tetragonal Hf3 Ir2 Mn1 [P4/mmm, #123], (110) slab, thickness t = 9.2 Å | r²SCAN | average nearest-neighbour interatomic distance 2.732 angstrom | slab thickness between the outermost nuclei 7.163 angstrom | minimum interatomic distance 2.648 angstrom
Sc6RhAs2 [P-62m], (10-10) surface, 19.0 Å film | r²SCAN | average nearest-neighbour interatomic distance 2.747 angstrom | slab thickness between the outermost nuclei 17.52 angstrom | minimum interatomic distance 2.570 angstrom
tetragonal As1 In5 P4 [I-4, #82], (100) slab, thickness t = 9.3 Å | r²SCAN | average nearest-neighbour interatomic distance 2.517 angstrom | slab thickness between the outermost nuclei 8.950 angstrom | minimum interatomic distance 2.231 angstrom
trigonal Cd3 S3 Te1 Zn1 [P3m1, #156], (11-20) slab, thickness t = 8.3 Å | HSE06 | average nearest-neighbour interatomic distance 2.458 angstrom | slab thickness between the outermost nuclei 7.641 angstrom | minimum interatomic distance 2.255 angstrom